Task: estimate the r²SCAN result for Pd4Cu3Zn [I4/mmm].
Answer: ρ × λ (worst axis) 13.6 ×10⁻¹⁶ Ω m²

Q: What does r²SCAN give for irarsite (IrAsS) [P213]?
A: The me* (DOS) is 0.66 m_0, the effective density of states in the conduction band at 300 K is 1.3e+19 per cm³, the splitting between the lowest and second-lowest conduction bands is 0.41 eV, the hole eff. mass is 0.63 m_0, the density of states effective mass of holes is 3.3 m_0 and the effective density of states in the valence band at 300 K is 1.5e+20 per cm³.

Q: What does r2SCAN+SOC give for Li3AgCl4 [Pmn21]?
A: The valence-band spin-splitting energy is 37 meV and the SOC-induced conduction-band spin splitting is 0.00 meV.

Q: What does r2SCAN+rVV10 give for Cs3MgBr6 [Cmc21]?
A: The plasma energy ħω_p is 2.02 eV, the RMS Fermi velocity is 12.0 ×10⁵ m/s, the resistivity–mean free path product (ρλ) is 144 ×10⁻¹⁶ Ω m², the minimum unscreened plasma frequency is 0.01 eV, the maximum Drude plasma frequency is 3.49 eV and the ρλ along the most favorable axis is 48.1 ×10⁻¹⁶ Ω m².

Q: What does r2SCAN shifted to the HSE06 gap give for Ca3H5Cl [Cmcm]?
A: The lowest photon energy with direct absorption coefficient α_dir ≥ 1 μm⁻¹ is 3.89 eV, the calculated excess of the optical onset over the energy gap is 0.92 eV, the lowest photon energy with direct absorption coefficient α_dir ≥ 10 μm⁻¹ is 4.20 eV, the direct absorption coefficient at 589 nm is 0.00 per μm and the limiting efficiency of a 0.5-micrometre-thick solar cell based on the direct absorption spectrum is 0.3 %.

Q: What does r2SCAN+rVV10 give for K3NaU2Se6 [C2/m]?
A: The Bader volume averaged over K sites is 21.5 Å3, the Bader volume averaged over Na sites is 9.8 Å3, the Bader volume averaged over U sites is 21.1 Å3 and the Bader volume averaged over Se sites is 39.2 Å3.

Task: estimate the r²SCAN result for CrFe6Ge [P4/mmm].
Answer: energy width ΔE of the hyperbolic window 0.00 eV and average interband ε₂ between 800 and 2500 nm 38

Task: estimate the r²SCAN result for AuCu3-type LuPd3.
Answer: reflectance at a wavelength of 450 nm 55 %, reflectance at a wavelength of 550 nm 48 %, reflectance at a wavelength of 633 nm 40 % and reflectance at a wavelength of 650 nm 40 %

Q: What does r²SCAN give for ZrTi2Ni2Pd2As4 [Pm]?
A: The EFG Vzz (Zr) is -1.74 ×10²¹ V/m², the EFG asymmetry (Zr) is 0.43, the absolute value of the nuclear quadrupole coupling constant of zirconium is 7.42 MHz and the highest pure quadrupole resonance frequency of zirconium is 2.15 MHz.

Task: estimate the r²SCAN result for AgInF6 [R-3].
Answer: EFG Vzz (F) 15.7 ×10²¹ V/m² and EFG asymmetry (F) 0.38

Q: What does r²SCAN give for CoSbS [Pbca]?
A: The formation energy is -0.32 eV/atom.

Q: What does r2SCAN+rVV10 give for KCeGeS4 [P21]?
A: The volume per atom is 25.9 A^3/atom.

Q: What does r2SCAN+rVV10 give for TbPo [Fm-3m]?
A: The bulk modulus B is 62 GPa.

Q: What does r2SCAN+rVV10 give for BaAs [C2/m]?
A: The effective mass mn* for electrons 17° away from [101] is 0.48 m_0, the me*[010] is 0.74 m_0 and the effective mass mn* for electrons 26° away from [10−1] is 1.1 m_0.

Q: What does r²SCAN give for Cu5Te2Se2 [C2/m]?
A: The real dielectric function ε1(633 nm) is -0.80 and the ε″(633 nm) is 2.7.

Q: What does r2SCAN+rVV10 give for CrV2S6 [P2/c]?
A: The formation energy relative to the convex hull is 61 meV per atom, the atomisation energy per atom is 4.51 eV/atom and the theoretical density is 3.50 g/cc.

Task: estimate the r²SCAN result for TlC3ON3 [C2/c].
Answer: Bader volume averaged over Tl sites 31.0 Å3, Bader volume averaged over C sites 9.0 Å3, Bader volume averaged over O sites 15.3 Å3 and Bader volume averaged over N sites 18.1 Å3

Q: What does r²SCAN give for Y3Sc [Imm2]?
A: The ρ × λ (worst axis) is 28.6 ×10⁻¹⁶ Ω m² and the degree of transport spin polarisation is 13 %.

Task: estimate the r²SCAN result for Sr2MgIn8 [P4/mmm].
Answer: density of states at the Fermi level 0.46 per eV per atom

Task: estimate the r2SCAN+rVV10 result for La2AuInTe5 [Cmc21].
Answer: average Bader charge of La 1.74 e, average Bader charge of Au -0.45 e, average Bader charge of In 0.84 e and average Bader charge of Te -0.77 e

Task: estimate the r2SCAN+rVV10 result for MnTiTe4 [P-3m1].
Answer: calculated electronic band gap 0.00 eV

Q: What does r2SCAN+U give for Ca(VO)2(PO4)2 [Fdd2]?
A: The K/G is 1.67, the longitudinal wave speed cL is 7.82 km s⁻¹, the transverse speed of sound is 4.51 km s⁻¹, the Debye sound velocity vD is 5.01 km s⁻¹, the Debye temperature TD is 668 K and the lower limit of lattice thermal conductivity is 1.9 W/(m K).

Task: estimate the r²SCAN result for SrCa2B18 [P4/mmm].
Answer: average Bader charge of Sr 1.54 e, average Bader charge of Ca 1.58 e and average Bader charge of B -0.26 e

Task: estimate the r²SCAN result for LaMg2CrN4 [Pmn21].
Answer: effective mass of electrons 2.30 m_0